Calculated properties

r2SCAN+rVV10 gives a free-standing (110) slab of nonpolar orthorhombic (Pbcn) HfO2 with 4 cation layers (indexed on a 4.9 × 5.7 × 5.2 Å cell, bare) (remark: not checked against measurements) a mean surface M–(μ_2-O) bond distance of 1.99 angstrom, a Bader partial charge averaged over surface oxygen atoms bridging 2 cations of -1.25 e, a mean surface M–(μ_3-O) bond distance of 2.08 angstrom and a Bader partial charge averaged over surface oxygen atoms bridging 3 cations of -1.34 e.
r2SCAN+rVV10 predicts that a free-standing (010) slab of antipolar orthorhombic (Pbca) ZrO2 with 6 cation layers (indexed on a 10.1 × 5.3 × 5.1 Å cell, at +1.5% biaxial strain, bare) (remark: not checked against measurements) has a mean surface M–(μ_2-O) bond distance of 1.97 angstrom, a Bader partial charge averaged over surface oxygen atoms bridging 2 cations of -1.22 e, a mean surface M–(μ_3-O) bond distance of 2.11 angstrom, a Bader partial charge averaged over surface oxygen atoms bridging 3 cations of -1.34 e, a mean surface M–(μ_4-O) bond distance of 2.29 angstrom and a Bader partial charge averaged over surface oxygen atoms bridging 4 cations of -1.39 e.
r2SCAN+rVV10 gives a slab model of the orthorhombic Pca21 Hf0.5Zr0.5O2 (101) surface (free-standing, 8 cation layers) (polar axis c, Hf and Zr in alternate planes, in-plane lattice relaxed, with areas as cut, with 1 × (OH⁻ added on the positive face and H⁺ added on the negative face) per 37 Å² cell) (remark: not checked against measurements) a mean cation–O bond length for 2-coordinate O on the positively polarized surface of 2.01 angstrom, a ⟨q_Bader⟩ of O_2c at the positive polar surface of -1.27 e, a mean cation–O bond length for 3-coordinate O on the positively polarized surface of 2.17 angstrom, a ⟨q_Bader⟩ of O_3c at the positive polar surface of -1.33 e, a mean bond distance to the cations for 2-coordinate OH on the positively polarised face of 2.19 angstrom and an avg. Bader partial charge of OH (bound to 2 cations, positive polar surface) of -0.69 e.